Simulation summary

Within r2SCAN, rhombohedral LuInGa$_2$O$_6$ [R3, #146] (on the lattice of ScInGa2O6) is found to have a calculated band gap of 2.95 eV.